Calculated properties

S-decorated O vacancy near the interface of amorphous HfO2 on amorphous InGaZnO4, 0.0 Å from interface 1 on the amorphous HfO2 side; HSE06 (remark: one site in one model); net spin moment, q = 0 0.00 Bohr magnetons; shortest bond length of the S atom, to Zn, charge state 0 2.322 Å; IAO partial charge on S (charge state 0) -0.70 e
nonpolar Pbcn phase of Hf0.5Zr0.5O2 with 12.5% cation-site Ta and 6.25% anion-site N substitution, cell and ions relaxed to zero stress, single Hf14Zr14Ta4O60N4 SQS cell; r2SCAN+rVV10; volume per cation 36.22 Å3
thermal ALD of TiSi2 on Si-terminated C49-TiSi2(021) (axes a < c < b) from TiCpCl3, then SiHCl3, then H2, doses: 10 Pa for 2 s then 100 Pa for 10 s then 100 Pa for 10 s, with 5 s purges; a mean-field microkinetic model on RPBE//rev-vdW-DF2 (worse than guessing on published processes) (remark: this model missed its lab check; the model has no sink for the precursor's carbon, so any that stays limits growth; some by-products' volatility is assumed; saturation is unsure, as dense layers rebuild the surface; no growth of TiSi2; that may be false, as this functional puts deposition too far uphill); net Si gain per ALD cycle at a substrate temperature of 100 °C 0.00 atoms/nm²; net Ti gain per ALD cycle at a substrate temperature of 100 °C 0.00 atoms/nm²; net Si gain per ALD cycle at a substrate temperature of 200 °C 0.00 atoms/nm²; net Ti gain per ALD cycle at a substrate temperature of 200 °C 0.00 atoms/nm²; net Si gain per ALD cycle at a substrate temperature of 300 °C 0.00 atoms/nm²; net Ti gain per ALD cycle at a substrate temperature of 300 °C 0.00 atoms/nm²
rhombohedral BTO (R3m, rhombohedral), point defect C_Ti; DD-RSH-CAM; lowest stable charge state 0.00 e